DFT results

## tetragonal LaScP (space group I4/mmm)
r²SCAN-L results
density of states within about 0.4 eV of the Fermi level: 1.179 states/eV per atom

## tetragonal HfPd5Al (space group P4/mmm), substitutional Cd impurity at the Pd site (12-fold site), sublattice concentration 1/20
mBEEF results
density of states within about 0.4 eV of the Fermi level: 0.137 states/eV per atom